| Crystal | Case | Method | Remark | Defect-induced initial-state Ti 2p binding-energy shift averaged over 3 atoms 3.1 Å from the defect center [eV] | Defect-induced Hf 4f core-level binding-energy shift without final-state effects, for an individual atom 3.1 Å from the defect centre [eV] | Defect-induced initial-state Ti 2p binding-energy shift averaged over 2 atoms 3.2 Å from the defect center [eV] | Defect-induced O 1s core-level binding-energy shift without final-state effects, for an individual atom 3.5 Å from the defect centre [eV] |
|---|---|---|---|---|---|---|---|
| TiN(001)/a-HfO₂/TiN(001) stack | Al on Ti's site (0.3 Å outside the electrode's outer plane; nearest its centre are Al at 0.0 Å, O at 1.9 Å and N at 2.0 Å) in a stack | PBEsol on r2SCAN geometries | atoms' shifts narrowly missed their lab check; one small model of the interface; the stack has a lower, rebuilt form | 0.03 | 0.07 | 0.04 | 0.03 |